Simulation summary

trigonal Pb2Sn3Si3 (#156), (10-10)-plane biaxial strain: -0.5%
functional: PET-MAD-S 1.6+D3(BJ) (machine-learned potential)
remark: without LO-TO splitting
top optical phonon: 336 cm-1

monoclinic PoSe2 (#12)
functional: HSE06+D3(BJ)
computed band gap: 0.9 eV

orthorhombic Mo3Ta (#71), strained +3% in shear between [010] and [001]
functional: MACE-MPA-0 (machine-learned potential)
lowest optical phonon at the zone centre (negative if imaginary): 154.7 cm⁻¹

tetragonal CuMgSi (#129)
functional: DFT (PBEsol)
density of states within about 0.2 eV of the Fermi level: 0.280 states/eV per atom

monoclinic Zn2Be2Te3Se (#5)
functional: DFT (r2SCAN)
energy of formation: -0.6 eV/atom

Y3Pt2Ga (P4/mmm)
functional: HSE12s
volume: 22 Å³/atom

ZrTi2O6 (Cm), at 2.5 GPa
functional: DFT (r2SCAN)
computed smallest direct gap: 3.457 eV

HgBeZn2S4 (R3m)
functional: DFT (r2SCAN)
remark: doubtful: two programs disagree under PBEsol
mean lattice thermal conductivity at 300 K: 2.644 W/(m K)
lattice thermal conductivity across the c axis at 300 K: 3.550 W/(m K)
lattice thermal conductivity along the c axis at 300 K: 0.833 W/(m K)
mean lattice thermal conductivity at 300 K with a single isotope of each element: 2.730 W/(m K)

CaAu4Ag2 (I4/mmm)
functional: hybrid DFT (HSE06)
computed band gap: 0.0 eV

orthorhombic BiSr2Sb2 (#71)
functional: DFT (r2SCAN)
energy of formation: -0.9 eV/atom

orthorhombic strontium hafnate (#63)
functional: DFT (PBEsol)
lowest optical phonon at the zone centre (negative if imaginary): -79.19 cm⁻¹
mean electronic relative permittivity: 4.479
long-wavelength refractive index (mean over directions): 2.116

tetragonal Zn2Ni3Mo (#123)
functional: DFT (r2SCAN)
density of states within about 0.2 eV of the Fermi level: 0.538 states/eV per atom

tetragonal Rb2PoI6 (#87)
functional: SG4
energy of formation: -0.9 eV/atom

orthorhombic Ag3Cu5 (#38)
functional: MACE-MPA-0 (machine-learned potential)
volume: 14 Å³/atom

cubic beryllium sulphide (#216), keeping the BeSe lattice
functional: DD-r2SCANH
computed smallest direct gap: 6.367 eV

orthorhombic BiCu2Ag (#59), keeping the InCu2Bi lattice
functional: DFT (PBEsol)
lowest optical phonon at the zone centre (negative if imaginary): 21.12 cm⁻¹

tetragonal Al4PAs3 (#115)
functional: GFN1-xTB (tight binding)
remark: without LO-TO splitting
top optical phonon: 409 cm-1

ZnAl (R-3m)
functional: DFT (PBEsol)
lowest optical phonon at the zone centre (negative if imaginary): 73.82 cm⁻¹
resistivity from phonons at 300 K (in the basal plane): 4.861 μΩ cm
resistivity from phonons at 300 K (along c): 3.994 μΩ cm
electron-phonon coupling constant λ: 0.466
electrons' mean free path at 300 K: 15.46 nm

trigonal Zn4Mg2Se3Te3 (#156)
functional: DFT (PBEsol)
hole mass (harmonic mean over directions): 0.315 m_e
shear modulus (Hill average): 19.57 GPa
Young's modulus (Hill average): 51.94 GPa
elastic constant C11: 81.29 GPa
elastic constant C12: 35.31 GPa

Cd2Si (Fm-3m)
functional: DFT (PBEsol)
volume: 21 Å³/atom

monoclinic Cd6SeSTe4 (#5)
functional: PET-OMAD-S (machine-learned potential)
energy of formation: -0.4 eV/atom

tetragonal Al2InIr3 (#123)
functional: hybrid DFT (HSE06)
computed band gap: 0.0 eV

tetragonal Zn6AuPdIr4 (#139), [001] axis strained uniaxially by +2%
functional: vdW-DF3-opt2
density of states within about 0.4 eV of the Fermi level: 0.484 states/eV per atom
energy relative to the unstrained cell: 1.826 meV/atom
uniaxial stress, positive in tension: 2.174 GPa

rhombohedral Y3SeS2F3 (#155)
functional: hybrid DFT (HSE06)
energy of formation: -3.1 eV/atom